Computed values

PET-OMAD-S (machine-learned potential) run on Al2 As1 P1 (P-4m2) finished: excess enthalpy over a mechanical mixture of F-43m AlP and F-43m AlAs = 5.104 meV atom⁻¹